{"compound": "Ag8Cu", "space_group": "C2/m", "system": "(100) surface, 8.7 Å film", "method": "r2SCAN", "work function φ [eV]": 4.3}
{"compound": "RhNi4Cu4 (001) surface", "space_group": "I4/mmm", "system": "t_film = 5.3 Å", "method": "WC", "work function φ [eV]": 4.8}
{"compound": "Cu8P (100) surface", "space_group": "I4/mmm", "system": "t_film = 11.3 Å", "method": "r2SCAN", "work function φ [eV]": 4.3}
{"compound": "RhSb", "system": "(001) surface slab, ca. 10 Å thick", "method": "LDA", "work function φ [eV]": 4.9}
{"compound": "LaAgZn2 (001) surface", "space_group": "Pnma", "system": "t_film = 15.3 Å", "method": "BLYP", "work function φ [eV]": 1.8}
{"compound": "MoFePtNi (100) surface", "space_group": "I-4m2", "system": "t_film = 5.4 Å", "method": "BEEF-vdW", "work function φ [eV]": 4.8}
{"compound": "MoIrAl", "system": "(001) surface slab, t_film ≈ 11 Å, surface ∥ parent {10-10}_hex, Cu replacing the outermost Al", "method": "HSE06", "work function φ [eV]": 5.3}
{"compound": "double perovskite Sr2InReO6 (010) surface", "system": "t_film = 11.5 Å", "method": "PBEsol", "work function φ [eV]": 3.9}
{"compound": "BaNi2SnSb", "space_group": "P4/nmm", "system": "(100) surface, 9.0 Å film", "method": "BEEF-vdW", "work function φ [eV]": 3.9}
{"compound": "TaMoB", "space_group": "Cmcm", "system": "(001) surface, 4.7 Å film", "method": "BEEF-vdW", "work function φ [eV]": 4.3}
{"compound": "PdSnSe2 (11-20) surface", "space_group": "R-3m", "system": "t_film = 5.9 Å", "method": "r²SCAN+SOC", "work function φ [eV]": 4.7}
{"compound": "Ti7Co6", "space_group": "R-3m", "system": "(10-11) surface, 4.2 Å film", "method": "PBEsol+SOC", "remark": "doubtful: the result may owe much to the strain of another method's geometry", "work function φ [eV]": 4.0}
{"compound": "Sc2IrAl (110) surface", "space_group": "P4/mmm", "system": "t_film = 7.0 Å", "method": "r2SCAN", "work function φ [eV]": 4.1}
{"compound": "Hf5Ru4Co", "space_group": "P4/mmm", "system": "(110) surface, 4.5 Å film", "method": "r2SCAN", "work function φ [eV]": 4.2}
{"compound": "Zr3Zn2O (001) surface", "space_group": "P4_132", "system": "t_film = 7.2 Å", "method": "r2SCAN", "work function φ [eV]": 3.5}
{"compound": "Mg3Y3Au2Cu (10-10) surface", "space_group": "P-62m", "system": "t_film = 19.6 Å", "method": "SCAN+rVV10", "work function φ [eV]": 3.4}
{"compound": "CrIr3 (001) surface", "space_group": "Pmmn", "system": "t_film = 9.3 Å", "method": "r2SCAN", "work function φ [eV]": 5.2}
{"compound": "Sc3Se2S2 (001) surface", "space_group": "C2/m", "system": "t_film = 12.8 Å", "method": "PBEsol", "work function φ [eV]": 4.4}
{"compound": "LaNiIn (10-10) surface", "space_group": "P-62m", "system": "t_film = 19.2 Å", "method": "r2SCAN", "work function φ [eV]": 2.7}
{"compound": "MgLa2Co2 (010) surface", "space_group": "Immm", "system": "t_film = 11.4 Å", "method": "rMS-RPBEl", "work function φ [eV]": 3.1}
{"compound": "HfSTe", "space_group": "Pm", "system": "ultrathin sheet, 2-layer stack", "method": "r²SCAN+D3(BJ)", "work function φ [eV]": 5.0}
{"compound": "Fe3Pt2Pd", "system": "(101) surface slab, t_film ≈ 10 Å, surface ∥ parent {301}_tet, Mn replacing the outermost Pt", "method": "r2SCAN", "work function φ [eV]": 4.2}
{"compound": "TaPt3Ni (001) surface", "space_group": "C2/c", "system": "t_film = 6.7 Å", "method": "HSE12s", "work function φ [eV]": 5.1}
{"compound": "Ti2NbIn", "space_group": "Cmcm", "system": "(001) surface, 4.7 Å film", "method": "AM05", "remark": "doubtful: the cells may differ in a second way, such as a distortion that only some of them made, so their differences needn't come from the stated change", "work function φ [eV]": 4.0}
{"compound": "LiRuO3 (100) surface", "space_group": "Pnma", "system": "t_film = 10.3 Å", "method": "HSEsol", "work function φ [eV]": 5.3}
{"compound": "Mg4ScRh5 (110) surface", "space_group": "P4/mmm", "system": "t_film = 4.4 Å", "method": "PBEsol", "work function φ [eV]": 3.8}
{"compound": "RuCo2Al (110) surface", "space_group": "Fm-3m", "system": "t_film = 4.1 Å", "method": "PBEsol", "work function φ [eV]": 4.9}
{"compound": "Sc4RhGa3", "system": "(110) surface slab, ~9 Å thick, outermost Ga replaced by Al", "method": "HSE06", "work function φ [eV]": 3.9}
{"compound": "Au2Ag", "space_group": "I4/mmm", "system": "(001) surface, 12.3 Å film", "method": "PBEsol", "work function φ [eV]": 5.1}
{"compound": "Rh6Zn5B (001) surface", "space_group": "Immm", "system": "t_film = 12.2 Å", "method": "PBEsol", "work function φ [eV]": 4.8}
{"compound": "Sc2NiAs (010) surface", "space_group": "Amm2", "system": "t_film = 9.1 Å", "method": "r2SCAN", "work function φ [eV]": 3.9}
{"compound": "Co", "space_group": "Fm-3m", "system": "(111) surface, 8.0 Å film", "method": "PBEsol+SOC", "work function φ [eV]": 5.1, "measured": "Co (fcc, Fm-3m): work function = 5 eV"}